ordered HfAuIn0.25Ga0.75 (P-43m, No. 215), pressurized to 2 GPa by HSE (remark: without LO-TO splitting) → maximum zone-center phonon frequency (no LO-TO splitting) 199 cm-1